Calculated properties

| formula | space group | system | functional | result |
|---|---|---|---|---|
| 1T-PtSe₂ | - | +1.5% biaxial strain parallel to (0001), zero out-of-plane strain | PBE+D3(BJ) | DOS near E_F (about ±0.2 eV) 0.249 states/eV per atom; mean Fermi speed 4.654 10⁵ m/s |
| CoSe | P6₃/mmc | at 1.5 gigapascals | DFT (PBEsol) | DOS near E_F (about ±0.2 eV) 0.917 states/eV per atom; mean Fermi speed 3.580 10⁵ m/s |
| β-Ge₂Mo | I4/mmm | ε_biax = -1% in the (001) plane | DFT (r2SCAN) | DOS near E_F (about ±0.2 eV) 0.171 states/eV per atom; mean Fermi speed 4.204 10⁵ m/s; E(ε) − E(0) 4.070 meV per atom; mean in-plane stress σ_∥ (positive = tensile) -4.200 GPa |
| Cu₂PdSn | F4̄3m | - | DFT (PBE) | DOS near E_F (about ±0.2 eV) 0.325 states/eV per atom; mean Fermi speed 10.23 10⁵ m/s; second-order elastic constant C11 122.0 GPa; second-order elastic constant C12 124.7 GPa; second-order elastic constant C44 54.06 GPa |